## hexagonal GaN, substitutional Sb impurity at the N site (Sb_N), net spin 1 μB at charge +3 and 2 μB at charge +2
HSE06 results
remark: the spin is unsure; a lower electronic state was found; such values missed their lab check
relaxation energy (charge +3, from the geometry of charge +2): 0.70 eV
relaxation energy (charge +2, from the geometry of charge +3): 1.96 eV

## gas-phase reaction SiH3Cl + HF → SiH2FCl + H2
CCSD(T)//PBE0-D3(BJ) results
reaction enthalpy at 298 K: -126.6 kJ/mol

## acidic hydrolysis of the SiC or SiCO cluster model Si(CH₂SiH₃)(OH)₂-CH₂SiH₃ at its Si–C bond by H₃O⁺ in the aqueous phase, 3 further explicit waters, etchant at 1 mol/L, direct path with no adduct
ωB97M-V/SMD//B3LYP-D4 results
remark: this method missed its lab check; a lower path may exist; probably too high, as the hydronium must stay beside the bond
Gibbs energy barrier at 25 °C (largest rise from the reactants or any minimum reached first): 158.2 kJ/mol
log10 of the Eyring rate per bond in s⁻¹ (25 °C, 1 mol/L of etchant): -14.9
log10 of the second-order Eyring rate constant per bond in L mol⁻¹ s⁻¹ (25 °C, dilute limit): -14.9

## the aqueous reaction H3PO4 + SiF3(OGe(OH)3) → SiF3(OP(O)(OH)2) + Ge(OH)4, undissociated molecules at 1 mol/L in pure water, no explicit solvent
LC-ωPBE-D3(BJ)/SMD//B3LYP-D4 results
remark: checked against only a few measurements
Gibbs energy of reaction at 25 °C: 20.9 kJ/mol

## fourth transition state in the aqueous cleavage of the Si-O bond of Si(OSiH3)2Cl-OSiH3 (a cluster model of SiO2) by water (helped by H3PO4), 3 further explicit waters, etchant at 1 mol/L, associative path; at this point: Si-O breaks
ωB97M-V/SMD//B3LYP-D4 results
Si-O Wiberg bond order (bond to the leaving group): 0.19
intrinsic atomic orbital charge on the central Si: 1.76 e
intrinsic atomic orbital charge on the leaving O: -0.87 e

## α-cristobalite SiO2(101) with 4.9 single silanols per nm², Si atom (in C4H12NO3Si; bonded to N and 2 C, and to O of the surface) of the adsorbed product of the step O-SiMe2(NMe2)* + O3 → O-SiMe(NMe2)(CH2-OOOH)* (earlier: SiMe2(NMe2)2 binds at O-H and loses NMe2 as HNMe2), coverage 0.61 per nm²
r²SCAN ΔSCF on r²SCAN+rVV10 geometries results
remark: its lab check passed, but had no case like this; the product may have lower forms
core-level Si 2p3/2 binding energy (from the vacuum level of the adsorbate-free surface, calibrated to one measured line): 107.20 eV
core-level Si 2p3/2 binding-energy shift (relative to the substrate's own line): -1.45 eV
initial-state part of the Si 2p3/2 shift (relative to the substrate's own line): -1.05 eV
final-state (screening) part of the Si 2p3/2 shift (relative to the substrate's own line): -0.40 eV

## an O vacancy in amorphous In-Ga oxide (In:Ga = 3:1), 180-atom sample no. 3
HSE06 (relaxed in HSE06) results
remark: a learned potential made the glass; not checked against measurements; the RPA puts such levels lower in energy
transition level below conduction band (+2/0, between each charge's most stable site): -0.37 eV

## rearranged model of NH₂- and NH-bearing amorphous Si₃N₄ with HCl adsorbed at an areal density of 6.9 nm⁻², 1.16 nm² cell
r²SCAN+rVV10 results
remark: a rebuilt layer, which a real surface needn't reach; one patch of a glass that a learned potential made
mean Bader charge (added H bonded to 1 N): 0.46 e
mean H-N bond length (added H bonded to 1 N): 1.034 Å